{"formula": "PtPdNi₂Si₂", "sg": "P4mm", "xc": "hybrid DFT (HSE06)", "c33 [GPa]": 391.1, "c44 [GPa]": 92.59, "Poisson's ratio from the Hill-averaged bulk and shear moduli": 0.334, "longitudinal acoustic velocity (polycrystalline average) [km/s]": 5.591, "polycrystalline transverse sound velocity [km/s]": 2.795, "Debye temperature (elastic) [K]": 402.4}
{"formula": "KBrF₂", "sg": "R3̄m", "xc": "r2SCAN-L", "atomic volume [Å³ per atom]": 23.7}
{"formula": "Rb₂NaInI₄", "sg": "P2/m", "xc": "SCAN+rVV10", "atomic volume [Å³ per atom]": 43.0}
{"formula": "Sn₃HgSeTe₃", "sg": "Amm2", "xc": "DFT-PBEsol", "enthalpy of formation [eV per atom]": -0.25}